Calculations on a surface Hf atom (bonded to 6 O and H; 1.6 Å below the adsorbate-free surface's top heavy atom) beside the adsorbed product of the step O-Hf(NEtMe)3* → O-HfH(NEtMe)2* + MeN=CHMe (earlier: Hf(NEtMe)4 binds at O-H and loses NEtMe as HNEtMe) on hydroxylated m-HfO2(-111) slab with 2.3 singly coordinated and 2.3 bridge-bonded OH groups per nm² of surface (θ = 0.76 nm⁻²) with HSE06 ΔSCF on r2SCAN+rVV10 geometries (remark: its lab check passed, but had no case like this; the product may have lower forms; less sure for a transition metal in a compound) yield a hafnium 4f7/2 core-electron binding energy shift (ΔCEBE) from the same level in the substrate of -0.02 eV.